First-principles data

r²SCAN run on ScZrIn2(001) slab (P4/mmm, no. 123), top layer Sc, then In finished: workfunction = 3.69 eV